compound & space group & case & method & remark & result \\
\hline
MoSi₂ & I4/mmm & suspended (101)-oriented film, 0.59 nm in thickness,, 6-atomic-layer slab, Si-terminated on both sides, unrelaxed spacing of 0.99 Å to the subsurface Mo layer, ordered H adlayer of 7.4 atoms/nm² on the top surface & PBEsol on rescaled r²SCAN geometries & - & N(EF) per atom of the conductor 0.418 states/(eV atom) \\
a-InGaZnO (In:Ga:Zn = 4:2:3) & - & Zn atom (bonded to 4 O; 2.83 Å from the defect) at an O vacancy holding one H (charge +1; as H on metal; the missing O was bonded to 3 In; nearest metals In at 2.0 Å, In at 2.5 Å, Zn at 2.8 Å, In at 2.9 Å and In at 3.3 Å) & LAK on r²SCAN geometries & such values missed their lab check; a learned potential made the glass & ⁶⁷Zn quadrupole coupling constant (C_Q) -20.3 MHz \\
gas-phase reaction SnCl3(OiPr) → SnCl2(OiPr) + Cl & - & - & a collision-limit estimate on PBE0-D3(BJ) & not checked against measurements & log10 of an upper bound on the high-pressure rate constant in s⁻¹ at 200 °C -20.8; log10 of an upper bound on the high-pressure rate constant in s⁻¹ at 300 °C -14.1; log10 of an upper bound on the high-pressure rate constant in s⁻¹ at 400 °C -9.5 \\
gas-phase dissociation TiCl3(NEt2)⁺ → TiCl2(NEt2)⁺ (rearranged) + Cl & - & - & ωB97M-V//ωB97X-D3(BJ) & not checked against measurements; the ion is at best metastable & fragmentation energy at 0 K 2.86 eV \\
formation of 2 OH* from H₂O* and O* on the Mo(110) facet & - & - & rev-vdW-DF2 & not checked against measurements & reaction energy E_rxn, non-interacting separate adsorbates -0.32 eV \\
ZrHfO₄ & Pc & Y–H defect pair (Y_{Zr}–Hᵢ), polar orthorhombic phase, Hf and Zr in alternate (001) planes, charge 0, C1 symmetry, local vibrational mode: the 3rd highest of 3, a bend or wag of H across its bond to O & HSE06 at r²SCAN's lattice & may lie within the host's longitudinal optical band & harmonic wavenumber 847 1/cm \\
P63mc 4H-SiC with 2.78% Sb occupancy of the C sublattice (1.3×10²¹ cm⁻³) & - & r2SCAN cell dimensions of the dopant-free crystal, periodic neutral dopants, h site 4-fold coordinated by Si, local point group 3m, spin-orbit effects excluded & LAK on r²SCAN geometries & the same calculation in HSE06 missed its lab check; another form is close in energy, and other methods may prefer it; the mass is rough, as the band is strongly mixed & conduction-electron optical mass m_opt 0.474 m_0; bare plasma energy 1.98 eV \\
the gas-phase dissociation SnCl4(py) → SnCl4 + pyridine & - & py: pyridine & r²SCAN-D4//ωB97X-D3(BJ) & not checked against measurements & bond dissociation energy (BDE) at 0 K 0.71 eV \\